DFT results

P42/nmc HfO2(001), distorted by relaxation, on Pnma NiSi(001) was studied in r2SCAN+rVV10 (remark: an idealized interface; this method failed its lab check), where its inverse interface capacitance (electronic and ionic response) equals -0.7 m²/F and its ΔEOT (relaxed ions) equals -0.2 angstrom. Within r2SCAN+rVV10, bcc Ta(111) on fcc Rh(111) is found to have an ideal work of separation (W_sep) of 5.40 J/m^2, a shortest interfacial contact distance of 2.45 angstrom and a junction contact potential of -1.29 eV. hexagonal AlN(10-10) on cubic HfN(100) was studied in r2SCAN+rVV10 (remark: this method missed its lab check), where its high-frequency relative permittivity ε∞ of the film normal to the interface equals 4.20. Within r2SCAN+rVV10 with HSE06 band edges, R-3m MoB2(10-14) on Pnma CaZrO3(001) (remark: this method failed a lab check: a barrier's change between two metals on one substrate) is found to have an Ec − EF at the interface of 1.48 eV and an EF − Ev at the interface of 4.15 eV. HfOs on InGaP2(001) was studied in r2SCAN, where its interface energy E_int equals 0.59 J/m^2. Within r2SCAN, interstitially incorporated Cl at the TiSi₂(311)/Si(111) interface, TiSi₂ in the C54 phase (impurity sheet density 1.3×10¹⁴ cm⁻²) (remark: another sort of site lies lower; an idealized interface; this method failed its lab check) is found to have a ΦBn of 0.29 eV and a SBH for holes of 0.49 eV. interstitial F at the In₀.₅Ga₀.₅P/GaAs(001) interface (impurity sheet density 1.56×10¹⁴ cm⁻²) was studied in HSE06, where its energy of an interstitial in bulk GaAs relative to the main interface site equals 0.25 eV, its ΔE (interface interstitial minus main interface site) equals 0.00 eV and its energy of an interstitial in bulk In₀.₅Ga₀.₅P relative to the main interface site equals 0.27 eV. fluorine in an interstitial site at the Si(001)/C49-TiSi₂(010) interface (impurity sheet density 0.84×10¹⁴ cm⁻²) was studied in r2SCAN (remark: another sort of site lies lower; an idealized interface; this method failed its lab check), where its electron barrier change due to interface doping, ΦBn(doped) − ΦBn(clean) equals 0.06 eV. Within r2SCAN+rVV10 with HSE06 band edges, R3m InSe(0001) on C2/c Y2SiO5(10-1) is found to have a ΔEv (InSe relative to Y₂SiO₅) of 2.03 eV and a ΔEc (InSe relative to Y₂SiO₅) of -3.41 eV. Within r2SCAN+rVV10, TiN(001) on Al-ended Ti2AlN(0001) (211 MAX structure) is found to have a separation work of 1.54 J/m^2, an effective work of adhesion min(W_sep, 2γ_metal) of 1.54 J/m^2, an equilibrium wetting angle θeq of 98 degrees and an interface distance d_int of 2.21 angstrom. Within r2SCAN+rVV10, Ru(0001) on Al2SiO5(101) (andalusite structure) is found to have an interface distance d_int of 1.81 angstrom. Within r2SCAN with hybrid band edges, amorphous AlBO3 on InGaAs2 (remark: a learned potential made the glass; this method failed its lab check) is found to have a ΔEc (AlBO₃ relative to InGaAs₂) of 4.162 eV and a ΔEv (InGaAs₂ relative to AlBO₃) of 3.797 eV. tetragonal AlInAs₂(112) [zincblende (110)] grown on cubic Ge(110), fit 2 was studied in r2SCAN+rVV10 with HSE06 band edges (remark: not checked against measurements), where its ΔEv (AlInAs₂ relative to Ge) equals -0.76 eV and its ΔEc (AlInAs₂ relative to Ge) equals -0.03 eV. Within r2SCAN+rVV10, P63mc CdSe(10-10) on C2/m ZnV2O6(10-1) is found to have an ideal work of separation (W_sep) of 0.39 J/m^2, a shortest interfacial contact distance of 2.40 angstrom and an interfacial dipole shift of 0.21 eV. Within r2SCAN with HSE06 band edges, a C₄₉-TiSi₂ contact to Si(110), with Pd segregated at the interface (remark: this method failed its lab check) is found to have an Ec − EF at the interface of 0.54 eV and an EF − Ev at the interface of 0.58 eV. Within r2SCAN with hybrid band edges, a 4H-SiC channel with an a-Ga₂Zr₂O₇ dielectric (remark: a learned potential made the glass) is found to have a ΔEv (4H-SiC relative to Ga₂Zr₂O₇) of 2.279 eV. cubic BP(110) grown on orthorhombic Rb₂S₅(001) was studied in r2SCAN+rVV10 with HSE06 band edges, where its ΔEv (BP relative to Rb₂S₅) equals 0.51 eV and its ΔEc (BP relative to Rb₂S₅) equals -0.30 eV. Within r2SCAN+rVV10 with HSE06 band edges, loellingite FeAs₂(010) grown on hexagonal ZnO(11-20) is found to have a ΔEv (FeAs₂ relative to ZnO) of 1.60 eV and a ΔEc (FeAs₂ relative to ZnO) of 0.41 eV. Within r2SCAN+rVV10, Cmcm ZrSi(001) on Pmmn CuTe(001) is found to have an ideal work of separation (W_sep) of 0.96 J/m^2, a shortest interfacial contact distance of 2.88 angstrom and a junction contact potential of -1.11 eV. Within r2SCAN with HSE06 band edges, a Pt₃Ga contact to SiGe(110) (remark: this method failed its lab check) is found to have an Ec − EF at the interface of 0.86 eV and an EF − Ev at the interface of 0.17 eV. Within r2SCAN+rVV10, cubic AlAs(100) on rhombohedral La₄Ti₃O₁₂(10-14) is found to have an ideal work of separation (W_sep) of 1.66 J/m^2, a shortest interfacial contact distance of 1.74 angstrom and an interfacial dipole shift of 2.84 eV. Within r2SCAN+rVV10, orthorhombic MgSiN₂(010) on tetragonal CuInSe₂(101) is found to have an ideal work of separation (W_sep) of 0.96 J/m^2, a shortest interfacial contact distance of 1.85 angstrom and an interfacial dipole shift of -0.62 eV. Within r2SCAN+rVV10, a film of Ru(0001) on MgWO₄(−111) (remark: this method failed a lab check: a work of adhesion's change between two substrates) is found to have a separation work of 1.40 J/m^2, an effective work of adhesion min(W_sep, 2γ_metal) of 1.40 J/m^2 and an equilibrium wetting angle θeq of 125 degrees. Si(111)/NiSi(101) heterointerface with C atoms occupying Si sites (impurity sheet density 1.95×10¹⁴ cm⁻²) was studied in HSE06 (remark: another sort of site lies lower; a lone dopant may differ; an idealized interface; the same calculation in r2SCAN failed its lab check), where its energy on the substitutional site in the interior of Si relative to the main interface site equals 0.53 eV, its relative energy (Si site in the 3rd Si atomic layer vs. main interface site) equals 0.25 eV, its energy with respect to the main interfacial site when replacing silicon in the first atomic layer of NiSi equals 0.00 eV, its relative energy (Ni site in the 2nd atomic layer of NiSi vs. main interface site) equals -0.38 eV and its dopant energy on the Si sublattice deep inside NiSi, relative to the primary interface site equals 2.65 eV. Within r2SCAN+rVV10, cubic TiN(100) on tetragonal Nb₂₁S₈(110) is found to have an ideal work of separation (W_sep) of 2.40 J/m^2, a shortest interfacial contact distance of 2.09 angstrom and a junction contact potential of -0.84 eV. cubic CdS(110) grown on tetragonal CdSnP₂(110) was studied in r2SCAN+rVV10 with HSE06 band edges (remark: not checked against measurements), where its ΔEv (CdS relative to CdSnP₂) equals -0.95 eV and its ΔEc (CdS relative to CdSnP₂) equals -0.04 eV. Within r2SCAN, a Nb₃Te contact to 6H-SiC(000-1) is found to have an interface energy E_int of 1.76 J/m^2. Within r2SCAN+rVV10 with HSE06 band edges, I41md NbAs(001) on P3121 AlAsO4(01-12) (remark: this method failed a lab check: a barrier's change between two metals on one substrate) is found to have an Ec − EF at the interface of 0.76 eV and an EF − Ev at the interface of 5.47 eV. Fm-3m Mg2Si(111) on I-42d AgGaS2(110) was studied in r2SCAN+rVV10, where its ideal work of separation (W_sep) equals 1.00 J/m^2, its shortest interfacial contact distance equals 2.39 angstrom and its interfacial dipole shift equals -1.87 eV. Cl as an interstitial at the interface of GeO2 on Ge(111) (1.79×10¹⁴ per cm²) was studied in HSE06 (remark: another sort of site lies lower; a nearly equal site gives another shift; energies inside the insulator are largely the cost of charging the slab; an idealized interface; this method failed its lab check), where its relative energy of an interstitial in bulk germanium (main interface site as zero) equals 1.52 eV, its ΔE (interface interstitial minus main interface site) equals -0.04 eV and its ΔE(X_O, interface) vs. main interface site equals -0.51 eV. tetragonal ZrAl₃(001) on spinel Co₃O₄(100) was studied in r2SCAN+rVV10 (remark: this method failed a lab check: work of separation), where its ideal work of separation (W_sep) equals 4.36 J/m^2. Within r2SCAN with HSE06 band edges, IrGa on Ge(111) (remark: this method failed its lab check) is found to have an Ec − EF at the interface of 0.75 eV and an EF − Ev at the interface of -0.09 eV.